* gaseous RuOCl3, name: trichlorooxoruthenium: ωB97X-D3(BJ) largest Cl–Ru–O bond angle 119 °